| Formula | Space group | System | Functional | Result |
|---|---|---|---|---|
| Mo2Sn2Te10V | P-3m1 | - | DFT-LDA | density of states within about 0.4 eV of the Fermi energy 0.882 states/eV per atom; spin polarisation near the Fermi level 16.57 %; largest on-site spin moment 1.692 μ_B |
| HI3 | P21/m | pressure: 3 GPa | sX-LDA | calculated lowest direct band-gap energy E_dir 0.770 eV |